amorphous InGaZnO4 quenched at 270 K/ps, O atom (neighbours Ga at 1.87 Å (which has 4 O), Zn at 2.07 Å (4 O), In at 2.15 Å (5 O), In at 2.29 Å (5 O); 4.48 Å from the defect) at an O vacancy holding one H (charge 0; as H on metal; the missing O was bonded to 2 In and 1 Zn; nearest metals In at 1.8 Å, In at 2.0 Å, In at 2.6 Å, Ga at 3.2 Å and Ga at 3.3 Å) / LAK on r2SCAN geometries (remark: not checked against measurements; a learned potential made the glass; this form is never the stable one in HSE06) / A_iso(¹⁷O): -43.7 MHz / oxygen-17 principal hyperfine parameter A of smallest magnitude: -33.6 MHz / oxygen-17 principal hyperfine parameter A of intermediate magnitude: -33.7 MHz / principal value of A(¹⁷O) with the largest magnitude: -63.7 MHz